Computed values

oxygen vacancy near the a-Al$_2$O$_3$/a-SiO$_2$ interface, 0.6 Å into the amorphous Al2O3 from interface 1, at a site bonded to 1 Al + 1 Si / hybrid DFT (HSE06) (remark: one site in one model; a metastable level; this method missed its lab check) / thermodynamic transition level ε(+1/0) relative to the valence band maximum of amorphous Al$_2$O$_3$ 2.03 eV / (+1/0) charge transition level below the CBM of amorphous Al$_2$O$_3$ 3.41 eV / thermodynamic transition level ε(+1/0) relative to the valence band maximum of amorphous SiO$_2$ 2.55 eV / (+1/0) charge transition level below the CBM of amorphous SiO$_2$ 4.92 eV